DFT results

1. RuAl (Pm-3m), Ge on Al's site, rich limits set by the pure elements or spontaneous vacancies, ignoring other compounds: RPBE on r2SCAN geometries (remark: not checked against measurements) Ge impurity formation energy in the Ru-rich limit, referenced to bulk Ge -0.76 eV, Ge impurity formation energy in the Al-rich limit, referenced to bulk Ge 0.51 eV